Computed values

| Crystal | Space group | Functional | V/N [Å³/atom] |
|---|---|---|---|
| orthorhombic GeSiTe | No. 63 | r2SCAN+D4 | 27.0 |